Computed values

r2SCAN+rVV10 gives Sn₃Se₄S (#12) (spin-unpolarized) a density of 4.51 g/cm³, a cohesive energy of 3.40 eV/atom and a states at Fermi level of 0.301 per eV per atom.

r2SCAN+rVV10 gives NiNb₆S₁₄ (#146) a density of 4.38 g/cm³, an energy above competing phases of 69 meV/atom and a cohesive energy of 5.26 eV/atom.

r2SCAN+rVV10 gives LaYGaN₃ (#15) a density of 6.50 g/cm³ and a cohesive energy of 5.71 eV/atom.

r2SCAN+U predicts that Ni₁₅AlO₁₆ (#123) has a density of 6.60 g/cm³.

r2SCAN+U predicts that MoSi₂O₇ (#128) has a density of 2.68 g/cm³ and an energy above competing phases of 46 meV/atom.

r²SCAN predicts that Pd₉Au₂Hg₂InSb₂ (#65) has a density of 12.29 g/cm³, a cohesive energy of 3.60 eV/atom and a states at Fermi level of 0.24 per eV per atom.

r²SCAN predicts that Si₄Te₅Se₃ (#14) has a density of 3.79 g/cm³, an energy above competing phases of 5 meV/atom and a cohesive energy of 3.39 eV/atom.

r²SCAN gives GdGa₂₃B₈N₃₂ (#1) a density of 5.61 g/cm³, an energy above competing phases of 221 meV/atom and a cohesive energy of 4.90 eV/atom.

r2SCAN+rVV10 predicts that Ta8InTe (P4/nmm) has a density of 13.88 g/cm³, an energy above competing phases of 43 meV/atom, a cohesive energy of 7.24 eV/atom and a states at Fermi level of 0.92 per eV per atom.

r²SCAN gives PdPt₂Cu (#65) a density of 16.21 g/cm³, an energy above competing phases of 13 meV/atom, a cohesive energy of 4.93 eV/atom and a states at Fermi level of 0.79 per eV per atom.

r2SCAN+rVV10 gives Cs₂MgCl₄ (#62) a density of 3.08 g/cm³, an energy above competing phases of 30 meV/atom and a cohesive energy of 3.55 eV/atom.

r²SCAN predicts that La₂UO₆ (#9) has a density of 7.18 g/cm³, an energy above competing phases of 34 meV/atom and a cohesive energy of 7.01 eV/atom.